1. (202̄1) hexagonal ErFe₃Ge₂ surface [P6/mmm, no. 191], slab: large: r2SCAN r²SCAN adsorption energy of H -0.79 eV, r²SCAN adsorption energy of N -0.69 eV, r2SCAN adsorption energy of H relative to that of N -0.09 eV
2. SrPd$_5$Sn$_3$(100) surface [Pnma, orthorhombic]: r2SCAN r²SCAN adsorption energy of H -0.19 eV
3. Zr$_4$NbC$_5$(110) surface [I4/mmm, tetragonal]: r2SCAN r²SCAN adsorption energy of H -0.54 eV
4. NiVTe2 [Pmna], (010) surface: r2SCAN r²SCAN adsorption energy of H 0.39 eV, E$_{ads}$ of OH (r2SCAN) 1.333 eV, r²SCAN adsorption energy difference ΔE_H − ΔE_OH -0.94 eV
5. RhAlSi(100) surface [P2$_1$/m, monoclinic]: r2SCAN r²SCAN adsorption energy of H -0.544 eV, E$_{ads}$ of CO (r2SCAN) -0.51 eV, r²SCAN adsorption energy difference ΔE_H − ΔE_CO -0.04 eV
6. MnNi$_4$Zn$_3$(01$\bar{1}$8) surface [R$\bar{3}$m, rhombohedral]: r2SCAN r²SCAN adsorption energy of H -0.801 eV, E$_{ads}$ of CO (r2SCAN) -1.97 eV, r²SCAN adsorption energy difference ΔE_H − ΔE_CO 1.17 eV
7. YTa$_2$N$_4$(130) surface [Cmcm, orthorhombic]: r2SCAN r²SCAN adsorption energy of H 0.10 eV, E$_{ads}$ of OH (r2SCAN) -1.065 eV, r²SCAN adsorption energy difference ΔE_H − ΔE_OH 1.16 eV
8. Pt$_2$Cu(210) surface [Pnma, orthorhombic], slab: large: r2SCAN r²SCAN adsorption energy of H -0.66 eV, E$_{ads}$ of OOH (r2SCAN) 3.60 eV, r²SCAN adsorption energy difference ΔE_H − ΔE_OOH -4.26 eV
9. NdNiP$_2$(410) surface [Pnma, orthorhombic], slab: large: r2SCAN r²SCAN adsorption energy of H -0.12 eV
10. Th$_3$Pd$_{12}$Hg(111) surface [Im$\bar{3}$m, cubic], slab: large: r2SCAN r²SCAN adsorption energy of H -0.691 eV, E$_{ads}$ of CO (r2SCAN) -1.61 eV, r²SCAN adsorption energy difference ΔE_H − ΔE_CO 0.92 eV
11. MgPd$_2$Si(011) surface [Pnma, orthorhombic], slab: large: r2SCAN r²SCAN adsorption energy of H -0.20 eV, r²SCAN adsorption energy of S -1.30 eV, r2SCAN adsorption energy of H relative to that of S 1.10 eV
12. Cu$_2$MnSiTe$_4$(001) surface [I$\bar{4}$2m, tetragonal]: r2SCAN r²SCAN adsorption energy of H 0.45 eV, r²SCAN adsorption energy of N 2.15 eV, r2SCAN adsorption energy of H relative to that of N -1.70 eV
13. La$_2$Pd$_6$P$_3$(10$\bar{1}$0) surface [P$\bar{6}$2m, hexagonal]: r2SCAN r²SCAN adsorption energy of H -0.28 eV, r²SCAN adsorption energy of S -2.002 eV, r2SCAN adsorption energy of H relative to that of S 1.72 eV
14. 3C-SrIrO$_3$(100) surface: r2SCAN r²SCAN adsorption energy of H -1.118 eV, E$_{ads}$ of CO (r2SCAN) -1.66 eV, r²SCAN adsorption energy difference ΔE_H − ΔE_CO 0.54 eV
15. HoRuSi$_2$ [P2$_1$/m, monoclinic]: r2SCAN r²SCAN adsorption energy of H -0.552 eV
16. Hf3CP [Cmcm], (130) surface: r2SCAN r²SCAN adsorption energy of H -1.495 eV
17. TiV$_6$W$_5$(100) surface [Immm, orthorhombic], slab: large: r2SCAN r²SCAN adsorption energy of H -1.12 eV, E$_{ads}$ of OH (r2SCAN) -2.333 eV, r²SCAN adsorption energy difference ΔE_H − ΔE_OH 1.21 eV
18. BaPdGe$_3$(100) surface [I4mm, tetragonal]: r2SCAN r²SCAN adsorption energy of H -0.20 eV, E$_{ads}$ of CO (r2SCAN) -0.88 eV, r²SCAN adsorption energy difference ΔE_H − ΔE_CO 0.68 eV
19. LaNi$_2$Al$_5$(103) surface [Immm, orthorhombic]: r2SCAN r²SCAN adsorption energy of H -0.59 eV, r²SCAN adsorption energy of S -2.32 eV, r2SCAN adsorption energy of H relative to that of S 1.74 eV
20. ThMn2Ge2 [I4/mmm], (103) surface: r2SCAN r²SCAN adsorption energy of H -0.27 eV, r²SCAN adsorption energy of Cl -2.21 eV, r2SCAN adsorption energy of H relative to that of Cl 1.94 eV
21. Zr$_5$NbC$_6$ [C2/m, monoclinic]: r2SCAN r²SCAN adsorption energy of H -0.41 eV
22. ScTi$_5$N$_4$ [C2/m, monoclinic]: r2SCAN r²SCAN adsorption energy of H -1.00 eV
23. Cu2MnSnTe4 [I-42m], (001) surface: r2SCAN r²SCAN adsorption energy of H 0.40 eV, r²SCAN adsorption energy of N 1.97 eV, r2SCAN adsorption energy of H relative to that of N -1.57 eV
24. Zr$_2$NiGe(012) surface [P2$_1$/m, monoclinic], slab: large: r2SCAN r²SCAN adsorption energy of H -1.03 eV